[r²SCAN+rVV10] Mg2(CH2O2N)(BO3) (P21), (11-1) surface: surface energy = 0.72 J/m²
[r²SCAN] LaNi6Cr7O18 (R-3), (10-10) surface: surface energy = 1.84 J/m²
[r²SCAN+rVV10] TiMoCo2Ge2 (P-42c), (001) surface, no spin (remark: may be polar): surface energy = 3.08 J/m²
[GGA-PBEsol] orthorhombic CrTh₂N₃ (#71), (013) surface: surface energy = 1.77 J/m²